First-principles data

formula  case  method  remark  calculated Eg (counting any defect levels) [eV]
monoclinic (P21/c) HfO2 with Ce on 6.25% of the cation sites  clamped to the polar phase's (001) plane at -3% biaxial strain, in its own lowest orientation, one quasi-random Hf30Ce2O64 cell  DFT (LDA)  not checked against measurements  2.42